First-principles data

We ran one-shot HSE06 on r²SCAN+rVV10 orbitals and geometries on a free-standing (101) film of 6 cation layers cut from rutile (P42/mnm) SnO2 (with 3 HF taken up on each face per 27 Å² cell) (remark: not checked against measurements) and found that its γ_surf (mean of both faces, relative to the crystal and free HF at 0 K) is -0.9 J/m^2, its total energy minus the energies of bulk rutile (P42/mnm) and isolated HF at 0 K is -246.5 meV per cation and its mean HF uptake energy per molecule, relative to the adsorbate-free film (negative if downhill) is -1.421 eV.
When an unsupported 16-cation-layer HfO2 (-101) slab cleaved from the monoclinic P21/c phase (nothing adsorbed on either face) is calculated with LDA on r²SCAN+rVV10 geometries (remark: not checked against measurements), the γ_surf (mean of both faces) is 1.7 J/m^2, the energy above the bulk monoclinic (P21/c) polymorph is 231.5 meV per cation and the absolute value of the vacuum-level discontinuity across the film is 0.00 eV.
We ran PBEsol on r²SCAN+rVV10 geometries on a (001)-oriented freestanding β-Ga2O3 (C2/m) film 6 cation layers thick (indexed on a 12.2 × 3.0 × 5.8 Å cell, 2×1 cell, with 1 × (3 O replaced by 2 N) on each face per 37 Å² cell) (remark: not checked against measurements) and found that its γ_surf (mean of both faces, relative to the crystal and free NH3 and H2O at 0 K) is 2.6 J/m^2, its energy relative to the bulk β (C2/m) phase and free NH3 and H2O at 0 K is 503.9 meV per cation, its energy of the substituted film plus released H2O minus that of the bare film plus consumed NH3, per 3 O replaced by 2 N is 2.751 eV and its absolute value of the vacuum-level discontinuity across the film is 0.00 eV.
When a free-standing rock-salt (Fm-3m) GaN(100) slab with 6 cation layers (nothing adsorbed on either face) is calculated with r²SCAN on r²SCAN+rVV10 geometries (remark: not checked against measurements), the γ_surf (mean of both faces) is 1.1 J/m^2, the ΔE vs. bulk WZ (P63mc) is 1131.6 meV per cation, the energy of the crystal that it was cut from relative to the bulk wurtzite (P63mc) phase is 929.5 meV per cation and the absolute value of the vacuum-level discontinuity across the film is 0.00 eV.
We ran LDA on r²SCAN+rVV10 geometries on an unsupported 8-cation-layer Hf0.5Zr0.5O2 (-101) slab cleaved from the monoclinic P21/c phase (alternating Hf/Zr planes, under -1.5% in-plane biaxial strain, no adsorbates) (remark: not checked against measurements) and found that its γ_surf (mean of both faces, relative to the equally strained crystal) is 1.7 J/m^2, its excess energy over the strain-free bulk monoclinic polymorph (P21/c) is 439.5 meV per cation, its energy of the corresponding bulk at the same strain with respect to unstrained monoclinic (P21/c) bulk is -4.3 meV per cation and its absolute value of the vacuum-level discontinuity across the film is 0.00 eV.
We ran r²SCAN+rVV10 on an unsupported 6-cation-layer ZrO2 (100) slab cleaved from the monoclinic P21/c phase (4 H2O adsorbed on each surface per 28 Å² cell) (remark: this method missed its lab check) and found that its γ_surf (mean of both faces, relative to the crystal and free H2O at 0 K) is -1.0 J/m^2 and its mean H2O uptake energy per molecule, relative to the adsorbate-free film (negative if downhill) is -1.255 eV.
We ran one-shot HSE06 on r²SCAN+rVV10 orbitals and geometries on a free-standing (001) film of 10 cation layers cut from rutile (P42/mnm) TiO2 (2×2 cell, with 2 NH3 taken up on each face per 84 Å² cell) (remark: not checked against measurements) and found that its γ_surf (mean of both faces, relative to the crystal and free NH3 at 0 K) is 0.9 J/m^2 and its mean NH3 uptake energy per molecule, relative to the adsorbate-free film (negative if downhill) is -1.136 eV.
When a free-standing (111) film of 5 cation layers cut from cubic (fluorite, Fm-3m) CeO2 (with 3 H2O taken up on each face per 51 Å² cell) is calculated with LDA on r²SCAN+rVV10 geometries (remark: the same calculation in r2SCAN+rVV10 missed its lab check), the γ_surf (mean of both faces, relative to the crystal and free H2O at 0 K) is 0.1 J/m^2 and the mean H2O uptake energy per molecule, relative to the adsorbate-free film (negative if downhill) is -1.000 eV.